Ru(Me-amd)2(CO)2 adsorbed on Ru(0001), Me-amd: N,N'-dimethylacetamidinate; detailed balance with unit sticking on rev-vdW-DF2 (remark: this method missed its lab check on binding energies); log10 k_des (s⁻¹) at 200 °C -14.9; log10 k_des (s⁻¹) at 300 °C -8.2; log10 k_des (s⁻¹) at 400 °C -3.5
Al[MeC(NiPr)2](CH3)2 adsorbed on AlNi-terminated NiAl(110), iPr-amd: N,N'-diisopropylacetamidinate; detailed balance with unit sticking on rev-vdW-DF2 (remark: this method missed its lab check on binding energies); log10 k_des (s⁻¹) at 200 °C 10.2; log10 k_des (s⁻¹) at 300 °C 11.6; log10 k_des (s⁻¹) at 400 °C 12.5
C6H6 adsorbed on Si-terminated TiSi2(111) (Strukturbericht C54); detailed balance with unit sticking on r²SCAN+rVV10//rev-vdW-DF2 (remark: the same calculation in rev-vdW-DF2 missed its lab check on binding energies); log10 k_des (s⁻¹) at 200 °C 10.5; log10 k_des (s⁻¹) at 300 °C 11.2; log10 k_des (s⁻¹) at 400 °C 11.7
Zr(N(CH3)2)4 adsorbed on Si-terminated ZrSi2(021) (axes c < a < b); detailed balance with unit sticking on optB88-vdW//rev-vdW-DF2 (remark: the same calculation in rev-vdW-DF2 missed its lab check on binding energies); log10 k_des (s⁻¹) at 200 °C -0.3; log10 k_des (s⁻¹) at 300 °C 3.8; log10 k_des (s⁻¹) at 400 °C 6.7
Al(CH3)Cl2 on Mo(111); detailed balance with unit sticking on RPBE//rev-vdW-DF2 (remark: the same calculation in rev-vdW-DF2 missed its lab check on binding energies); log10 k_des (s⁻¹) at 200 °C -7.4; log10 k_des (s⁻¹) at 300 °C -3.0; log10 k_des (s⁻¹) at 400 °C 0.1
AlH(CH3)2 on Al-terminated gamma-TiAl(110); detailed balance with unit sticking on rev-vdW-DF2 (remark: this method missed its lab check on binding energies); log10 k_des (s⁻¹) at 200 °C 1.6; log10 k_des (s⁻¹) at 300 °C 4.4; log10 k_des (s⁻¹) at 400 °C 6.3
H2 on Rh(211); detailed balance with unit sticking on optB88-vdW//rev-vdW-DF2 (remark: the same calculation in rev-vdW-DF2 missed its lab check on binding energies); log10 k_des (s⁻¹) at 200 °C 9.0; log10 k_des (s⁻¹) at 300 °C 9.8; log10 k_des (s⁻¹) at 400 °C 10.4
Al(C2H5)2F on the Al/Ir-terminated (110) surface of IrAl; detailed balance with unit sticking on RPBE//rev-vdW-DF2 (remark: the same calculation in rev-vdW-DF2 missed its lab check on binding energies); log10 k_des (s⁻¹) at 200 °C 9.9; log10 k_des (s⁻¹) at 300 °C 11.6; log10 k_des (s⁻¹) at 400 °C 12.7
NHNH adsorbed on N-terminated ε-TaN(10-11); detailed balance with unit sticking on optB88-vdW//rev-vdW-DF2 (remark: the same calculation in rev-vdW-DF2 missed its lab check on binding energies); log10 k_des (s⁻¹) at 200 °C -30.0; log10 k_des (s⁻¹) at 300 °C -21.7; log10 k_des (s⁻¹) at 400 °C -16.0
C2H4 adsorbed on Si-terminated NbSi2(10-12); detailed balance with unit sticking on RPBE//rev-vdW-DF2 (remark: the same calculation in rev-vdW-DF2 missed its lab check on binding energies); log10 k_des (s⁻¹) at 200 °C 12.6; log10 k_des (s⁻¹) at 300 °C 13.4; log10 k_des (s⁻¹) at 400 °C 13.9
adsorbed C2H4 on silicon-terminated MoSi2(10-11) (hexagonal polymorph); detailed balance with unit sticking on RPBE//rev-vdW-DF2 (remark: the same calculation in rev-vdW-DF2 missed its lab check on binding energies); log10 k_des (s⁻¹) at 200 °C 8.2; log10 k_des (s⁻¹) at 300 °C 9.8; log10 k_des (s⁻¹) at 400 °C 10.8
MoOI4* on Si-terminated Mo5Si3(110); detailed balance with unit sticking on optB88-vdW//rev-vdW-DF2 (remark: the same calculation in rev-vdW-DF2 missed its lab check on binding energies; some starts fell apart, so it may be short-lived); log10 k_des (s⁻¹) at 200 °C -27.0; log10 k_des (s⁻¹) at 300 °C -19.0; log10 k_des (s⁻¹) at 400 °C -13.4
P(CH3)3 on Cu(111); detailed balance with unit sticking on optB88-vdW//rev-vdW-DF2 (remark: the same calculation in rev-vdW-DF2 missed its lab check on binding energies); log10 k_des (s⁻¹) at 200 °C 1.2; log10 k_des (s⁻¹) at 300 °C 3.8; log10 k_des (s⁻¹) at 400 °C 5.6
Si-terminated PtSi(011) with adsorbed cyclo[CH2CH2CH2CH2CH2] (axes b < a < c); detailed balance with unit sticking on rev-vdW-DF2 (remark: this method missed its lab check on binding energies); log10 k_des (s⁻¹) at 200 °C 11.7; log10 k_des (s⁻¹) at 300 °C 12.3; log10 k_des (s⁻¹) at 400 °C 12.7
Co(CH2CHCH2)(CO)3 adsorbed on Co(0001); detailed balance with unit sticking on optB88-vdW//rev-vdW-DF2 (remark: the same calculation in rev-vdW-DF2 missed its lab check on binding energies); log10 k_des (s⁻¹) at 200 °C -6.5; log10 k_des (s⁻¹) at 300 °C -2.1; log10 k_des (s⁻¹) at 400 °C 1.0
cyclo[CH2CH2CH2CH2CH2] adsorbed on Si-terminated TaSi2(10-12); detailed balance with unit sticking on rev-vdW-DF2 (remark: this method missed its lab check on binding energies); log10 k_des (s⁻¹) at 200 °C 11.4; log10 k_des (s⁻¹) at 300 °C 12.0; log10 k_des (s⁻¹) at 400 °C 12.5
CH3 on the Co/Si-terminated (100) surface of CoSi; detailed balance with unit sticking on r²SCAN+rVV10//rev-vdW-DF2 (remark: the same calculation in rev-vdW-DF2 missed its lab check on binding energies; the slab's lower magnetic state isn't used); log10 k_des (s⁻¹) at 200 °C -6.4; log10 k_des (s⁻¹) at 300 °C -2.4; log10 k_des (s⁻¹) at 400 °C 0.4
Zn(C2H5)F on W(110); detailed balance with unit sticking on rev-vdW-DF2 (remark: this method missed its lab check on binding energies; an adsorbate has partly split); log10 k_des (s⁻¹) at 200 °C -5.5; log10 k_des (s⁻¹) at 300 °C -1.8; log10 k_des (s⁻¹) at 400 °C 0.7
CF2O on Ir(211); detailed balance with unit sticking on optB88-vdW//rev-vdW-DF2 (remark: the same calculation in rev-vdW-DF2 missed its lab check on binding energies); log10 k_des (s⁻¹) at 200 °C 5.4; log10 k_des (s⁻¹) at 300 °C 7.4; log10 k_des (s⁻¹) at 400 °C 8.7
CH2CHNCH2 adsorbed on Si-terminated NiSi2(111); detailed balance with unit sticking on rev-vdW-DF2 (remark: this method missed its lab check on binding energies); log10 k_des (s⁻¹) at 200 °C -1.4; log10 k_des (s⁻¹) at 300 °C 2.1; log10 k_des (s⁻¹) at 400 °C 4.5
cyclo[C(CH2CH3)(SiI3)CHCHCHCH]/CsCl-type RuSi(110) (Ru/Si termination); detailed balance with unit sticking on optB88-vdW//rev-vdW-DF2 (remark: the same calculation in rev-vdW-DF2 missed its lab check on binding energies); log10 k_des (s⁻¹) at 200 °C 3.4; log10 k_des (s⁻¹) at 300 °C 6.0; log10 k_des (s⁻¹) at 400 °C 7.7
CO2 on Ni(111); detailed balance with unit sticking on r²SCAN+rVV10//rev-vdW-DF2 (remark: the same calculation in rev-vdW-DF2 missed its lab check on binding energies); log10 k_des (s⁻¹) at 200 °C 11.8; log10 k_des (s⁻¹) at 300 °C 12.0; log10 k_des (s⁻¹) at 400 °C 12.2
CH3OH adspecies on the Al termination of CuAl2(001) (theta phase); detailed balance with unit sticking on optB88-vdW//rev-vdW-DF2 (remark: the same calculation in rev-vdW-DF2 missed its lab check on binding energies); log10 k_des (s⁻¹) at 200 °C 8.1; log10 k_des (s⁻¹) at 300 °C 9.5; log10 k_des (s⁻¹) at 400 °C 10.4
CH2CHCCH adsorbed on the (010) surface of NiSi with mixed Ni/Si termination (lattice parameters b < a < c); detailed balance with unit sticking on r²SCAN+rVV10//rev-vdW-DF2 (remark: the same calculation in rev-vdW-DF2 missed its lab check on binding energies); log10 k_des (s⁻¹) at 200 °C -21.6; log10 k_des (s⁻¹) at 300 °C -14.4; log10 k_des (s⁻¹) at 400 °C -9.3
SiHI3 adsorbed on Si-terminated t-WSi2(112); detailed balance with unit sticking on optB88-vdW//rev-vdW-DF2 (remark: the same calculation in rev-vdW-DF2 missed its lab check on binding energies; a pose with a barely broken bond is lower; some starts fell apart, so it may be short-lived); log10 k_des (s⁻¹) at 200 °C 9.0; log10 k_des (s⁻¹) at 300 °C 10.4; log10 k_des (s⁻¹) at 400 °C 11.3